Simulation summary

We ran TASK on r²SCAN geometries on substitutionally W-doped Zn2SnO4 (P4122) (6.25% of Zn sites, 1.5×10²¹ cm⁻³) (periodic array of neutral dopants, site beside 6 O, at the undoped r2SCAN lattice, site symmetry 2, no spin-orbit coupling) (remark: not checked against measurements) and found that its EF − EC is 1.247 eV.

When a near-interface oxygen vacancy in the a-HfO2/a-SiO2 stack with 2 La substituted for 2 Hf next to the vacancy (5.5 Å into the amorphous HfO2 from interface 1) is calculated with HSE06 hybrid DFT (remark: one site in one model; the glass itself may hold the carrier; includes a wider rearrangement of the stack; this method missed its lab check), the 0/-1 trap level above the valence band edge of amorphous HfO2 is 4.58 eV and the -1/-2 trap level above the valence band edge of amorphous HfO2 is 4.75 eV.

We ran harmonic transition-state theory on optB88-vdW//rev-vdW-DF2 on the reaction Mo(CH2CHCH2)Cp(CO)2* → Mo(cyclo[CCHCHCHCH])(CH2CHCH2)(CO)2* + H* on Mo(110) precovered with 4.6 O per nm² (1.75 nm² cell) (remark: the same calculation in rev-vdW-DF2 missed its lab check on clean surfaces' barriers; the barrier may be too high, as the path starts above the reactants' lowest state; may be too fast, as any rise to the separated fragments isn't counted) and found that its log10 kf(200 °C) in s⁻¹ is -3.3, its log10 kf(300 °C) in s⁻¹ is -0.6 and its log10 kf(400 °C) in s⁻¹ is 1.3.

When F on O's site next to Li on Ga's site in β-Ga2O3 (C2/m) (charge +2, spin 3/2, on the Ga site with 4 O at a mean 1.84 Å and the O site with 4 Ga at a mean 2.01 Å, about Cs symmetry, nucleus: Ga with 6 O at 1.93 to 2.06 Å, 4.4 Å from the atom with the most spin, mean of 2 alike) is calculated with PBEsol on HSE06 geometries (remark: the ground state is unsure; the sign means little, as η is near 1), the ⁶⁹Ga nuclear quadrupole coupling eQV_zz/h is 10.2 MHz.